Computed values

C17H17ClN2O3 (space group No. 2) by r²SCAN+rVV10 -> enthalpy of formation -0.17 eV atom⁻¹